compound & symmetry & case & theory & remark & result \\
\hline
L21 ScNi$_{2}$Al (110) & - & d$_{slab}$ = 6.3 Å & r2SCAN & - & average nearest-neighbor distance 2.503 Å; geometric slab thickness excluding atomic radii 4.522 Å; shortest interatomic distance 2.408 Å \\
trigonal tantalum digermanide & P3$_{2}$12 & point defect V$_{\mathrm{Ta}}^{0}$, 27-atom simulation cell, Ge-rich chemical potentials & MACE-MPA-0 (machine-learned potential) & - & E$_{f}$ 1.3 eV \\
monoclinic Hf1 S4 Sn1 & C2/c & 2D form, 2-layer-thick film & HLE17 & - & electron affinity χ 7.0 eV \\
Ba2AgO4 & I4/mmm & (100) surface, 10.3 Å film & MS-PBEl & - & average DOS within approximately ±0.2 eV of the Fermi level 0.418 states/eV per atom \\
Ni2Au2In & C2/c & Ag substituting for Au (next to 2 Au, 2 In and 6 Ni), 1 in 12 & mBEEF & doubtful: it includes the strain energy of another functional's geometry & ΔE$_{sub}$ 0.4 eV \\
monoclinic ordered NbWS$_{2.5}$Se$_{1.5}$ & Pm & - & HSE06+D3(BJ) & - & average DOS within approximately ±0.4 eV of the Fermi level 0.351 states/eV per atom \\
full-Heusler ScPd$_{2}$Pb (110) & - & d$_{slab}$ = 9.3 Å & HSE06 & - & calculated band gap 0.0 eV \\
cubic tellurium (001) & Pm-3m & d$_{slab}$ = 16.2 Å & HSE06 & doubtful: it includes the strain energy of another functional's geometry & γ$_{surf}$ 0.2 J/m^2 \\
RaAg2SiSe4 & I222 & (001) surface, 8.4 Å film & HSE06 & - & electron affinity χ 3.3 eV \\
tetragonal C1 Cu2 K2 Si3 & I4mm & - & v2-sregTM & - & calculated band gap 0.4 eV \\
Zn3SeTe2 & Cc & - & r2SCAN & - & volume per atom 27 Å³ per atom \\
rhombohedral C3 Hf4 & R-3m & - & HSE06 & - & calculated band gap 0.0 eV \\